HfC (space group No. 225), gold impurity atoms dissolved, Δμi ≤ 0 and vacancy E_f ≥ 0 as the only bounds on the rich limits, no limits from other compounds / RPBE on r2SCAN geometries (remark: the same calculation in r2SCAN missed its lab check) / equilibrium activation energy for diffusion by the C vacancy mechanism, relative to its most stable site (Hf-rich limit): 3.51 eV / C-rich equilibrium activation enthalpy of diffusion via V_C, with its most stable site as the zero of energy: 4.64 eV